Calculated properties

Calculations on Pt4Pd3Al (C2/m, monoclinic) with HISS yield a mean density of states in a window of roughly ±0.4 eV centred on E_F of 0.653 states/eV per atom. Calculations on a neutral vacancy on the Ge sublattice (VGe) in BeHgGeSe4 (I-4, tetragonal) (periodic cell with 35 atoms) with HISS yield a computed largest spacing between adjacent energy levels near the Fermi level of 1.425 eV and a computed E_gap (HOMO-LUMO) of 1.425 eV. With MACE-MPA-0 (machine-learned potential), we obtain for a neutral K self-interstitial (K_i) in K2Li2PbO4 (C2/m, monoclinic) (27-atom host supercell, chemical potentials taken from the elemental phases) a formation energy of 1.2 eV. Calculations on a two-dimensional crystal of WMoS2Te2 (Pm, monoclinic) (2L) with HSE (remark: doubtful) yield a conduction band minimum below the vacuum level of 5.0 eV. Calculations on a S dopant on a Br site (SBr) in Zn2PBr (P-4m2, tetragonal) (site fraction 1/8) with PBEsol+D3 (remark: doubtful: it includes the strain energy of another functional's geometry) yield a substitutional energy of 0.6 eV. With HSE, we obtain for a thin film exposing the (100) face of TaAsO5 (thickness ≈ 10 Å, indices referred to the ordered cell, S substituted for the outermost O) a conduction band minimum below the vacuum level of 4.5 eV. Calculations on SrMgO2 (P3_121, trigonal) with HSE yield a volume per atom of 15 Å^3/atom. With GGA-PBEsol, we obtain for MoPt4 (I4/mmm, tetragonal) a mean density of states in a window of roughly ±0.4 eV centred on E_F of 1.023 states/eV per atom, a modulus of rigidity (Hill average) of 108.9 GPa, an isotropic Young's modulus in the Voigt–Reuss–Hill (VRH) scheme of 290.2 GPa, a C11 of 489.6 GPa, a C12 of 153.7 GPa and a C13 of 226.9 GPa. Calculations on NaRhS2 (P-3m1) with mTASK yield a computed direct band gap of 1.853 eV. With r2SCAN-L, we obtain for CoAl6 (Fmmm) a mean density of states in a window of roughly ±0.4 eV centred on E_F of 0.405 states/eV per atom. Calculations on neutral antisite Te on the As sublattice (TeAs) in La2AsTe (P4/mmm, tetragonal) (32-atom host supercell, chemical potentials taken from the elemental phases) with r²SCAN (remark: doubtful) yield a formation energy of -0.2 eV. With GGA-PBEsol, we obtain for a BaMgPdAl(11-20) slab (R3m, rhombohedral) (film thickness 4.5 Å) an E_vac − E_F of 3.2 eV. Calculations on La3Ag2Al7 (R-3m, rhombohedral) with PET-OMAD-S (machine-learned potential) yield a ΔH_f of -0.4 eV/atom. With r2SCAN+SOC, we obtain for CaYO4 (Cm) a mean density of states in a window of roughly ±0.4 eV centred on E_F of 0.838 states/eV per atom. Calculations on the (0001) surface of Fe4Co (P-3m1) (19.2 Å film) with PBEsol+DMFT yield a maximum dynamically screened moment of a d shell in the paramagnetic state of 0.801 μB, a largest unscreened (instantaneous) d-shell local moment of 2.049 μB and a quasiparticle mass renormalization of 1.703. With HSE, we obtain for a Cd dopant on a Ga site (CdGa) in Nb5GaSb2 (C2/c, monoclinic) (site fraction 1/4) a mean density of states in a window of roughly ±0.4 eV centred on E_F of 0.386 states/eV per atom. With HSE, we obtain for a Sn dopant on a P site (SnP) (4-fold site) in MgP2 (Cmce, orthorhombic) (site fraction 1/24) a computed largest spacing between adjacent energy levels near the Fermi level of 0.363 eV and a computed E_gap (HOMO-LUMO) of 0.000 eV. Calculations on an Y dopant on a Zr site (YZr) in MgZrNb2O8 (P2, monoclinic) (site fraction 1/4) with r²SCAN yield a computed largest spacing between adjacent energy levels near the Fermi level of 3.703 eV and a computed E_gap (HOMO-LUMO) of 0.000 eV. Calculations on the (010) surface of La2NSeF (C2/m) (8.1 Å film) with r²SCAN yield a conduction band minimum below the vacuum level of 1.8 eV. Calculations on a neutral vacancy on the Zn sublattice (VZn) in CaZnTeO5 (C2/c, monoclinic) (periodic cell with 32 atoms) with DD-r2SCANH yield a computed largest spacing between adjacent energy levels near the Fermi level of 2.428 eV, a computed E_gap (HOMO-LUMO) of 0.000 eV, a net spin magnetization integrated over the cell of 2 μB and a largest on-site spin moment of 0.491 μB. With sX-LDA, we obtain for a neutral Al vacancy (next to 4 P) in InAl3P2As2 (P-4m2) (32-atom cell) (remark: doubtful: the moment doesn't fit the electron count, so bands are partly filled on this k-mesh) a computed largest spacing between adjacent energy levels near the Fermi level of 1.179 eV, a computed E_gap (HOMO-LUMO) of 0.000 eV, a net spin magnetization integrated over the cell of 0.745 μB and a largest on-site spin moment of 0.124 μB. With HSE, we obtain for K3NO3 (I4cm) a computed largest spacing between adjacent energy levels near the Fermi level of 2.033 eV and a computed E_gap (HOMO-LUMO) of 1.308 eV. Calculations on the (100) surface of Ca2Pd2Ge (C2/c) (9.4 Å film) with GGA-PBEsol yield an E_surf of 1.0 J/m^2. Calculations on HfZr4C4 (I4/m) with GGA-PBEsol yield a ΔH_f of -0.9 eV/atom.